Simulation summary

formula; symmetry; method; remark; largest atomic moment [μB]; magnetisation [T]; lead of parallel spins over the best other order [meV per magnetic atom]; expt.
GdFeO3-type bismuth manganite; -; r2SCAN+U; -; 3.41; 0.77; 22; "BiMnO3 (monoclinic perovskite, C2): ordered moment 3.2 μB (for Mn, 20 K, neutron powder diffraction); BiMnO3 (perovskite): saturation moment per atom 0.72 μB"
Zn2CoSe3·8H2O; Pmn21; r2SCAN+rVV10; the magnetic order is undecided; 2.36; 0.00; -80; -